Simulation summary

| Formula | Space group | System | Method | Work function [eV] |
|---|---|---|---|---|
| LaRhSi3 (101) surface | I4mm, tetragonal | La-terminated, with Si beneath | r²SCAN | 2.0 |
| Mo5B2P (001) surface | I4/mcm, tetragonal | terminated by half a plane of P, with 2 Mo beneath | r²SCAN | 4.4 |
| Ca5Sb3 (10-11) surface | P6_3/mcm, hexagonal | terminated by half a plane of Ca, with Sb beneath | r2SCAN+rVV10 | 3.3 |
| Ta3Ga2 (100) surface | P4/mbm, tetragonal | Ga-terminated, with Ta beneath | r²SCAN | 4.4 |
| LaAuZn3 (110) surface | Cmcm, orthorhombic | Au-terminated, with La beneath | r²SCAN | 3.6 |
| ZrFe5P3 (100) surface | Pnma, orthorhombic | ZrFe-terminated, with Fe beneath | r²SCAN | 3.3 |
| Cu2TiS4 (001) surface | Imma, orthorhombic | terminated by half a plane of Cu, with 2 S beneath | r²SCAN | 6.0 |
| Ba6PdAg | P-31c | (0001) surface, ending in Ag over 3 Ba | r²SCAN | 3.0 |
| Li2AgPb (111) surface | F-43m, cubic | Li-terminated, with Pb beneath | r²SCAN | 3.1 |
| LaCrSb3 (010) surface | Pbcm, orthorhombic | Sb-terminated, with half a plane of La2Sb2 and 2 Sb beneath | r2SCAN+rVV10 | 4.1 |
| ScTi2 | Cmcm | (100) surface, ending in Ti over Ti | r²SCAN | 3.4 |
| Y6PtSe2S3 (001) surface | C2/m, monoclinic | Y-terminated, with S beneath | r²SCAN | 2.7 |
| GeV2O6 (010) surface | P-1, triclinic | O-terminated, with Ge beneath | r²SCAN | 5.8 |
| Sc4Mg3Ga (001) surface | P4/mmm, tetragonal | Sc-terminated, with Ga beneath | r²SCAN | 3.5 |
| ordered AgTe1.5S0.5 (13-2) surface | Cc, monoclinic | TeS2-terminated, with Ag4Te5 beneath | r2SCAN+rVV10 | 5.2 |
| LaRh2B2C (001) surface | I4/mmm, tetragonal | B-terminated, with 2 Rh beneath | r²SCAN | 5.5 |
| LaNi2Al5 (100) surface | Immm, orthorhombic | LaNi2Al5-terminated, with LaNi2Al5 beneath | r²SCAN | 4.3 |
| Sr2Cu2O5 (100) surface | Pbam, orthorhombic | terminated by half a plane of O, with SrO beneath | r²SCAN | 6.0 |
| Ca3Zn2Al4 (20-1) surface | C2/m, monoclinic | terminated by half a plane of Ca, with Zn beneath | r²SCAN | 2.9 |
| Lu2BiO2 (001) surface | I4/mmm, tetragonal | terminated by half a plane of Bi, with Lu beneath | r²SCAN | 5.3 |
| Zr2InN MAX phase (10-10) surface | - | terminated by 2 N, with Zr2In beneath | r²SCAN | 4.2 |
| Rh3Se8 (11-20) surface | R-3, rhombohedral | Se-terminated, with Se and Rh2Se2 beneath | r²SCAN | 5.1 |
| Ag3Sb | Pmmn | (010) surface, ending in half a plane of AgSb over 2 Ag | r²SCAN | 4.6 |
| LiGaGe | P63mc | (10-11) surface, ending in half a plane of Li over Ga | r²SCAN | 3.7 |
| Fe3Si4 (100) surface | C2/m, monoclinic | Si-terminated, with Fe beneath | r²SCAN | 4.7 |
| Sr3TiRuO7 | I4mm | (103) surface, ending in O over Sr, O, Sr, O and RuO | r²SCAN | 2.9 |
| Sr3Cd8Ge4 (001) surface | I4/mmm, tetragonal | Sr-terminated, with Ge beneath | r²SCAN | 2.1 |
| Ba2Mg12Sn7 (10-10) surface | P-3, trigonal | Mg-terminated, with Sn and Ba beneath | r²SCAN | 3.1 |
| LaPd (001) surface | Cmcm, orthorhombic | LaPd-terminated, with LaPd beneath | r²SCAN | 3.0 |
| Sr3MnN3 | P63/m | (10-10) surface, ending in Sr over N and Sr | r²SCAN | 2.5 |
| LaPdSb2 (001) surface | P4/nmm, tetragonal | terminated by half a plane of Sb, with La beneath | r2SCAN+rVV10 | 4.8 |
| CaNi5Si2 (103) surface | Immm, orthorhombic | Si-terminated, with 2 Ni beneath | r²SCAN | 4.2 |